monoclinic ZrO₂ [P2₁/c, No. 14], Al_Zr-V_O pair, charge 0, spin 1/2, on the O site with 3 Zr at a mean 2.09 Å, about C1 symmetry, nucleus: Zr with 6 O at 2.04 to 2.29 Å, 3.45 Å from the atom with the most spin
functional: DD-PBE0 on HSE06 geometries
remark: not checked against measurements
quadrupolar coupling constant of ⁹¹Zr: -51.3 MHz

ordered Hf₀.₅Zr₀.₅O₂ [Pc, No. 7], C_O-Si_Hf pair, polar orthorhombic phase, Hf and Zr in alternate (001) planes, charge +1, spin 1/2, on the O site with 2 Hf and 1 Zr at a mean 2.11 Å, about C1 symmetry, nucleus: Zr with 7 O at 2.02 to 2.87 Å and 1 C at 2.45 Å, 2.45 Å from the atom with the most spin
functional: PBEsol on HSE06 geometries
remark: the sign means little, as η is near 1
quadrupolar coupling constant of ⁹¹Zr: 30.8 MHz